reaction HNSi(g) + e⁻ → SiN⁺(g) + H(g) + 2e⁻, parent molecule: iminosilylene
functional: PBE0-D3(BJ)//ωB97X-D3(BJ)
remark: not checked against measurements
0 K thermochemical threshold energy: 15.25 eV

reaction MoO<sub>2</sub>Cl(OH)(g) + e⁻ → MoOCl(OH)⁺(g) + O(g) + 2e⁻
functional: B2GP-PLYP-D3(BJ)//ωB97X-D3(BJ)
remark: not checked against measurements
0 K thermochemical threshold energy: 15.02 eV

gas-phase dissociative electron attachment e⁻ + LaCl2(NHMe) → LaCl(NHMe) + Cl⁻
functional: CCSD(T)//ωB97X-D3(BJ)
remark: not checked against measurements
0 K thermochemical threshold energy: 1.83 eV

electron-impact fragmentation of InHCl gas into the cation InH⁺ and the atomic anion Cl⁻
functional: r2SCAN-D4//ωB97X-D3(BJ)
remark: not checked against measurements
0 K thermochemical threshold energy: 7.24 eV

the gas-phase dissociative ionization e⁻ + AsCl2(SH) → AsCl(SH)⁺ + Cl + 2 e⁻
functional: B2GP-PLYP-D3(BJ)//ωB97X-D3(BJ)
remark: not checked against measurements
0 K thermochemical threshold energy: 11.01 eV

gas-phase dissociative ionization e⁻ + Zr(NMe2)(OH) → Zr(OH)⁺ + NMe2 + 2 e⁻
functional: B2GP-PLYP-D3(BJ)//ωB97X-D3(BJ)
remark: not checked against measurements; a ground state's spin is unsure
0 K thermochemical threshold energy: 9.95 eV

gas-phase dissociative ionization e⁻ + ZnMeBr → ZnBr + CH3⁺ + 2 e⁻
functional: PBE0-D3(BJ)//ωB97X-D3(BJ)
remark: not checked against measurements
0 K thermochemical threshold energy: 13.03 eV

the gas-phase dissociative ionization e⁻ + YH2 → YH⁺ + H + 2 e⁻
functional: CCSD(T)//ωB97X-D3(BJ)
remark: not checked against measurements
0 K thermochemical threshold energy: 8.87 eV

process e⁻ + WCl<sub>4</sub>(NH<sub>2</sub>) → WCl<sub>4</sub>⁻ + NH<sub>2</sub> (DEA, gas phase)
functional: r2SCAN-D4//ωB97X-D3(BJ)
remark: not checked against measurements
0 K thermochemical threshold energy: 1.15 eV

the gas-phase dissociative electron attachment e⁻ + Ge(OH) → Ge⁻ + OH
functional: ωB97M-V//ωB97X-D3(BJ)
remark: not checked against measurements
0 K thermochemical threshold energy: 3.05 eV

process e⁻ + CF<sub>3</sub>COOH → CF<sub>3</sub>CO⁻ + OH (DEA, gas phase), parent molecule: trifluoroacetic acid
functional: B2GP-PLYP-D3(BJ)//ωB97X-D3(BJ)
remark: not checked against measurements
0 K thermochemical threshold energy: 3.12 eV

gas-phase dissociative electron attachment e⁻ + B(SMe)3 → B(SMe)2⁻ + SMe
functional: B2GP-PLYP-D3(BJ)//ωB97X-D3(BJ)
remark: not checked against measurements
0 K thermochemical threshold energy: 3.30 eV

gas-phase dissociative ionization e⁻ + Si(OH)(OMe)3 → Si(OMe)3 + OH⁺ + 2 e⁻
functional: r2SCAN-D4//ωB97X-D3(BJ)
remark: not checked against measurements
0 K thermochemical threshold energy: 18.62 eV

dissociative attachment process e + AsHF → H + AsF⁻ in the gas phase
functional: r2SCAN-D4//ωB97X-D3(BJ)
remark: not checked against measurements
0 K thermochemical threshold energy: 1.80 eV

reaction SiH<sub>2</sub>Cl(g) + e⁻ → SiHCl⁺(g) + H(g) + 2e⁻
functional: r2SCAN-D4//ωB97X-D3(BJ)
remark: not checked against measurements
0 K thermochemical threshold energy: 11.64 eV

electron-impact ion-pair formation from gas-phase MoH<sub>2</sub>Cl giving rearranged MoHCl⁺ and H⁻
functional: PBE0-D3(BJ)//ωB97X-D3(BJ)
remark: not checked against measurements
0 K thermochemical threshold energy: 9.88 eV

Cl⁻ formation via the gas-phase ion-pair process CrCl + e → Cl⁻ + Cr⁺ + e
functional: PBE0-D3(BJ)//ωB97X-D3(BJ)
remark: not checked against measurements
0 K thermochemical threshold energy: 7.31 eV

dissociative attachment process e + ZrH<sub>4</sub> → H⁻ + ZrH<sub>3</sub> in the gas phase
functional: B2GP-PLYP-D3(BJ)//ωB97X-D3(BJ)
remark: not checked against measurements
0 K thermochemical threshold energy: 2.49 eV

dissociative electron attachment to gas-phase ZrH yielding H⁻ and Zr
functional: CCSD(T)//ωB97X-D3(BJ)
remark: not checked against measurements; a ground state's spin is unsure; an atom's spin-orbit lowering may be too small
0 K thermochemical threshold energy: 1.63 eV

Pt(OAc) + rearranged OAc⁺ + 2e⁻ channel in the electron ionization of gas-phase Pt(OAc)<sub>2</sub>
functional: PBE0-D3(BJ)//ωB97X-D3(BJ)
remark: not checked against measurements
0 K thermochemical threshold energy: 12.54 eV

electron-induced loss of a singly charged hydrogen cation from gas-phase RuHCl₃ leaving neutral RuCl₃ and 2 free electrons
functional: PBE0-D3(BJ)//ωB97X-D3(BJ)
remark: not checked against measurements; a ground state's spin is unsure
0 K thermochemical threshold energy: 15.85 eV

gas-phase dissociative ionization e⁻ + SnCl3(NMe2) → SnCl3 + NMe2⁺ + 2 e⁻
functional: r2SCAN-D4//ωB97X-D3(BJ)
remark: not checked against measurements; a ground state's spin is unsure; the ion is taken intact, though it has a lower isomer
0 K thermochemical threshold energy: 10.79 eV

gas-phase dissociative electron attachment e⁻ + EtC≡CEt → CH3CHCCCH2CH3⁻ + H, parent molecule: 3-hexyne
functional: B2GP-PLYP-D3(BJ)//ωB97X-D3(BJ)
remark: not checked against measurements
0 K thermochemical threshold energy: 3.10 eV

process e⁻ + IrF<sub>2</sub>(OH) → IrF<sub>2</sub>⁻ + OH (DEA, gas phase)
functional: CCSD(T)//ωB97X-D3(BJ)
remark: not checked against measurements
0 K thermochemical threshold energy: -0.17 eV

the gas-phase dissociative electron attachment e⁻ + W(CO)3(PH3) → W(CO)2(PH3)⁻ + CO
functional: r2SCAN-D4//ωB97X-D3(BJ)
remark: not checked against measurements
0 K thermochemical threshold energy: 1.06 eV

gas-phase dissociative ionization e⁻ + CF3CH=CHF → CF3CCHF⁺ (rearranged) + H + 2 e⁻, parent molecule: (E)-1,3,3,3-tetrafluoropropene
functional: B2GP-PLYP-D3(BJ)//ωB97X-D3(BJ)
remark: this method's mean absolute error is over its lab check's limit
0 K thermochemical threshold energy: 12.65 eV

the gas-phase ion-pair formation e⁻ + Fe(acac) → Fe⁺ + acac⁻ + e⁻, acac: acetylacetonato
functional: ωB97M-V//ωB97X-D3(BJ)
remark: not checked against measurements; a ground state's spin is unsure
0 K thermochemical threshold energy: 8.57 eV

process e⁻ + GeCl<sub>2</sub>(OH) → GeCl<sub>2</sub>⁻ + OH (DEA, gas phase)
functional: PBE0-D3(BJ)//ωB97X-D3(BJ)
remark: not checked against measurements
0 K thermochemical threshold energy: 0.71 eV

dissociative ionization of gaseous TaF(NH<sub>2</sub>) by electron impact to give TaF + NH<sub>2</sub>⁺ + 2 e⁻
functional: B2GP-PLYP-D3(BJ)//ωB97X-D3(BJ)
remark: not checked against measurements; a ground state's spin is unsure; spin-contaminated
0 K thermochemical threshold energy: 15.65 eV

the gas-phase dissociative ionization e⁻ + S(NH2)2 → H2NS⁺ + NH2 + 2 e⁻
functional: CCSD(T)//ωB97X-D3(BJ)
remark: not checked against measurements
0 K thermochemical threshold energy: 11.11 eV

the gas-phase ion-pair formation e⁻ + Ir(CO)3 → Ir(CO)2⁻ + CO⁺ + e⁻
functional: B2GP-PLYP-D3(BJ)//ωB97X-D3(BJ)
remark: not checked against measurements
0 K thermochemical threshold energy: 13.17 eV

gas-phase ion-pair formation e⁻ + GaH2(NEtMe) → GaH(NEtMe)⁺ + H⁻ + e⁻
functional: B2GP-PLYP-D3(BJ)//ωB97X-D3(BJ)
remark: not checked against measurements
0 K thermochemical threshold energy: 9.15 eV